Crystal; Symmetry; Case; Theory; Remark; Result
Ru (ruthenium); No. 194; ordered alloy with gallium at a site fraction x = 1/16 on the ruthenium sublattice, electrically neutral P-6m2 cell of Ru15Ga, tensile test along [0001], fully relaxed apart from the imposed strain; r²SCAN; run without spin, though a magnetic state lies lower at the highest stress; "transverse strain (along [2-1-10], at 15% tensile strain) -2.9 %; transverse strain (along [2-1-10], at 17.5% tensile strain) -3.3 %"
initially bare α-MoO3(010), after replacing 3.1 O per nm² by S; -; reaction O(surface) + H2S(g) → S(surface) + H2O(g), periodic surface cell, 1.29 nm² in area; HSE06//r2SCAN+rVV10; "not checked against measurements; the slab may be too thin"; "mean reaction energy (from zero up to this coverage) -0.06 eV; mean reaction energy (from 1.5 per nm² up to this coverage) -0.06 eV"
gaseous AlEt2; -; name: diethylaluminium; G0W0@ωB97X-D3(BJ)//ωB97X-D3(BJ); not checked against measurements; "binding energy of occupied level 13 (counted from the highest, with levels of like energy grouped) 20.2 eV; binding energy of occupied level 14 (counted from the highest, with levels of like energy grouped) 23.7 eV"
non-crystalline In-Ga oxide of metal composition In:Ga = 1:5; -; "O atom (bonded to 3 Ga; 3.40 Å from the defect) at an O vacancy (charge 0; the missing O was bonded to 3 Ga; nearest metals Ga at 1.4 Å, Ga at 1.7 Å, Ga at 2.1 Å, Ga at 3.1 Å and Ga at 3.6 Å)"; LAK on r2SCAN geometries; "such values missed their lab check; a learned potential made the glass"; quadrupole coupling C_Q of ¹⁷O 5.34 MHz
gaseous ZrF4(AsH3); -; name: (arsine)tetrafluorozirconium; binary-encounter-Bethe (BEB) theory on G0W0 levels//ωB97X-D3(BJ); not checked against measurements; "peak total electron-impact ionization cross section 12.9 Å²; electron energy at the peak of the ionization cross section 96 eV"
O_i point defect near the interface of a-Al2O3 on a-SiO2; -; interface 1, 5.6 Å into a-SiO2, charge +1: bonded to 1 O + 1 Si, charge -2: bonded to 2 Si; HSE; "one site in one model; not converged with the cell's size; this method missed its lab check"; "transition level above valence band of amorphous Al2O3 (+1/0) 0.17 eV; transition level below conduction band of amorphous Al2O3 (+1/0) 5.27 eV; transition level above valence band of amorphous SiO2 (+1/0) 0.69 eV; transition level below conduction band of amorphous SiO2 (+1/0) 6.79 eV; transition level above valence band of amorphous Al2O3 (0/-2) 3.40 eV; transition level below conduction band of amorphous Al2O3 (0/-2) 2.04 eV"
amorphous In2O3; -; O atom (bonded to 3 In at 2.10 to 2.11 Å), defect-free, quenched sample 5; LAK on r2SCAN geometries; "such values missed their lab check; a learned potential made the glass"; quadrupole coupling C_Q of ¹⁷O 4.24 MHz
the gas-phase ligand exchange Sb(N(CH3)2)3 + Zn(C2H5)2 → Sb(N(CH3)2)2(C2H5) + Zn(N(CH3)2)(C2H5); -; -; transition-state theory with Eckart tunneling on ωB97M-V//ωB97X-D3(BJ); not checked against measurements; "log10 of the reaction probability per collision (100 °C, high-pressure limit) -14.1; log10 of the reaction probability per collision (200 °C, high-pressure limit) -12.8; log10 of the reaction probability per collision (300 °C, high-pressure limit) -11.8; log10 of the reaction probability per collision (400 °C, high-pressure limit) -11.1"